formula & symmetry & system & theory & remark & energy of formation [eV/atom] \\
\hline
Hf2Zr2S7Se & Cm & nanosheet, 1 ML & HSE06+D3(BJ) & doubtful: it includes the strain energy of another functional's geometry & -1.67 \\